According to PET-OMat-S (machine-learned potential), Mo8C3P (P422) has a heat of formation of 0.09 eV per atom.

According to SevenNet-l3i5 (machine-learned potential), CsAgTeCl6 (P312) has a heat of formation of -0.96 eV per atom.

According to DFT-r2SCAN, yttrium fluoroselenide (P63/mmc) has a heat of formation of -3.19 eV per atom.

According to SOGGA, Li4Bi4Se3S (Cm) has a heat of formation of -0.62 eV per atom.